Computed values

LC-ωPBE-D3(BJ)/SMD//B3LYP-D4 gives the aqueous cleavage of the Si-O bond of Si(OH)3-OH by HO2⁻ (keeping its O-O bond) (3 added explicit waters, c(etchant) = 1 mol/L, along the associative path) (remark: this method missed its lab check) an effective activation Gibbs energy at 25 °C (maximum rise above the lowest preceding minimum, reactants included) of 58.9 kJ/mol and a log10 of the Eyring rate constant per bond (s⁻¹) at 25 °C and 1 M etchant of 2.5.

ωB97M-V/C-PCM//B3LYP-D4 predicts that Si–O bond cleavage in Si(OH)3-OGa(OH)2(H2O) (gallium silicate cluster model) by HF in aqueous solution (3 added explicit waters, c(etchant) = 1 mol/L, along the associative path) (remark: this method missed its lab check; the metal has fewer neighbors than in many solids, so may react far more easily than its film; the metal may hold too few waters; forms with a further bridge, which can be much lower, were left out) has an effective activation Gibbs energy at 25 °C (maximum rise above the lowest preceding minimum, reactants included) of 45.7 kJ/mol and a log10 of the Eyring rate constant per bond (s⁻¹) at 25 °C and 1 M etchant of 4.8.